Calculated properties

crystal; space group; case; method; remark; result
BaSn2O3; C2/c; -; PBEsol; -; bulk modulus B 44 GPa
ZrTiZnGa; I-4m2; (100) surface, 8.3 Å film; vdW-DF2; -; density of states within about 0.2 eV of the Fermi energy 1.090 states/eV per atom
orthorhombic Ag5 Mg1 Pd6(010) surface; Cmmm, no. 65; film 18.0 angstroms in thickness; EAM (force field); -; specific surface energy 1.32 J m-2
Ni3B; P1; Co substituting for Ni (next to 3 B and 10 Ni), 1 in 24; PBEsol; doubtful: the cells may differ in a second way, such as a distortion that only some of them made, so their differences needn't come from the stated change; "density of states within about 0.4 eV of the Fermi energy 0.862 states/eV per atom; degree of spin polarisation around EF -3.11 %; net spin magnetisation per cell 0.678 μB; largest atomic spin magnetic moment 0.487 μB"
trigonal Mg1 Pb1 Se3 Sn1(11-20) surface; P3m1, no. 156; film 4.1 angstroms in thickness; HSE06; -; calculated band gap 2.57 eV
1T-TiS2; -; Se at the Ti position, substitution level 1/9; rVV10; -; density of states within about 0.4 eV of the Fermi energy 0.220 states/eV per atom
tetragonal Ag1 Ca2 Y1(110) surface; P4mm, no. 99; film 10.3 angstroms in thickness; MGGAC; -; density of states within about 0.2 eV of the Fermi energy 0.977 states/eV per atom
Pt2PdNi4; R3m; (11-20) surface, 6.6 Å film; PBEsol; -; work function Φ 4.88 eV